First-principles data

Formula & Case & Functional & Remark & BE(Zr 3d5/2) relative to E_vac of the surface prior to adsorption (single-line experimental calibration) [eV] \\
\hline
bare monoclinic ZrO2(-111) & surface Zr atom (bonded to 6 O, and to N of the adsorbate; 1.3 Å below the adsorbate-free surface's top heavy atom) beside intact adsorbed NMe3, coverage 0.75 per nm² & HSE06 ΔSCF on r²SCAN+rVV10 geometries & its lab check passed, but had no case like this; its calibration, in a metal, may not carry over; less sure for a transition metal in a compound & 186.77 \\